La-Fe-Co compound La₈FeCo₂ (C2/m) | r²SCAN | density of states at the Fermi energy 0.94 per eV per atom